First-principles data

With PBEsol on rescaled r2SCAN geometries, we obtain for the Cu–Cu solute pair (both atoms on Ru lattice sites) in Ru (P63/mmc, #194) (96-site supercell, 2.69 Å apart, on lattice sites 2.71 Å apart, sharing 4 host neighbours) (remark: the same calculation in r2SCAN missed its lab check on indium's pairs in Cu and Ag) a binding energy (positive for attraction) of 0.208 eV.
Calculations on the Cu_Mo–F_Mo pair (with F off-center) in Mo (Im-3m, #229) (108-site supercell) with RPBE on rescaled r2SCAN geometries (remark: the same calculation in r2SCAN missed its lab check on indium's pairs in Cu and Ag; may include binding to the vacancy beside F; the interaction reaches far, so further shells and periodic images may matter) yield an Eb of the most stable configuration found (Eb > 0 for attraction) of 0.507 eV.